DFT results

Within LAK on r2SCAN geometries, an O atom (bonded to 1 In, 1 Ga and 1 Zn; 1.90 Å from the defect) at interstitial H (charge -1; as a hydroxyl; nearest metals Ga at 2.3 Å, Ga at 2.4 Å, Zn at 2.4 Å, In at 2.6 Å and Zn at 2.7 Å) in InGaZnO4 in the amorphous state (remark: such values missed their lab check; a learned potential made the glass; it may ionize in a larger cell; metals trap two of the electrons, and in HSE06 such forms are almost never as stable as charge +1; includes a lasting rearrangement of the glass) is found to have a C_Q (e²qQ/h) of ¹⁷O of 4.14 MHz.